Calculations on LiMn3Fe2O8 in R3m, rhombohedral (at 3 GPa) with GGA-PBEsol yield an average DOS within approximately ±0.4 eV of the Fermi level of 0.516 states/eV per atom, a spin polarisation of the electronic states near the Fermi level of -95.15 % and a maximum local spin moment of 3.395 μ_B.

With r²SCAN, we obtain for LiMnVF6 in P4_2nm, tetragonal (-2.25% biaxial strain in the (110) plane, other dimensions held) an average DOS within approximately ±0.4 eV of the Fermi level of 0.380 states/eV per atom, a spin polarisation of the electronic states near the Fermi level of 100 %, a maximum local spin moment of 4.553 μ_B, a strain-induced change in total energy of 9.051 meV atom⁻¹ and an average of the two in-plane principal stresses (tension taken as positive) of -5.265 GPa.

With AM05, we obtain for CoIn3 in P4_2/mnm, tetragonal (-1.5% biaxial strain in the (001) plane) an average DOS within approximately ±0.4 eV of the Fermi level of 0.442 states/eV per atom.

Calculations on Hf2ZrNbO8 in Amm2, orthorhombic (+1% biaxial strain in the (010) plane, other dimensions held) with rev-vdW-DF2 (remark: doubtful: the average over energy may be far from the value at the Fermi level itself, and can even change the other way) yield an average DOS within approximately ±0.4 eV of the Fermi level of 0.301 states/eV per atom.

With SCAN, we obtain for Ta6NbC7 in R-3m, rhombohedral (+2% biaxial strain in the (0001) plane) an average DOS within approximately ±0.4 eV of the Fermi level of 0.310 states/eV per atom, a strain-induced change in total energy of 17.31 meV atom⁻¹ and an average of the two in-plane principal stresses (tension taken as positive) of 12.34 GPa.

With r²SCAN, we obtain for WMo2N3 in P6_3/mmc, hexagonal (at 5 GPa) an average DOS within approximately ±0.4 eV of the Fermi level of 0.441 states/eV per atom.

With GGA-PBE, we obtain for SnTaSe4 in P-3m1, trigonal (remark: doubtful) an average DOS within approximately ±0.4 eV of the Fermi level of 0.553 states/eV per atom.

Calculations on Pt4GeSi3 in Pmc2_1, orthorhombic with GGA-PBE yield an average DOS within approximately ±0.4 eV of the Fermi level of 0.249 states/eV per atom.

Calculations on LaIr3 in R-3m (+1.6% biaxial strain in the (0001) plane) with r²SCAN+rVV10 (remark: doubtful: the average over energy may be far from the value at the Fermi level itself, and can even change the other way) yield an average DOS within approximately ±0.4 eV of the Fermi level of 0.807 states/eV per atom.

With r²SCAN, we obtain for CoCu in C2/m, monoclinic (R-3m order) an average DOS within approximately ±0.4 eV of the Fermi level of 0.579 states/eV per atom, a spin polarisation of the electronic states near the Fermi level of -50.73 % and a maximum local spin moment of 1.892 μ_B.

Calculations on Ta3NbS10 in P4mm, tetragonal (at 2 GPa) with PW91 yield an average DOS within approximately ±0.4 eV of the Fermi level of 0.428 states/eV per atom.

Calculations on AgCuAs2S2 in Pmn21 (-2% biaxial strain in the (010) plane) with PBE+D3(BJ) yield an average DOS within approximately ±0.4 eV of the Fermi level of 0.080 states/eV per atom.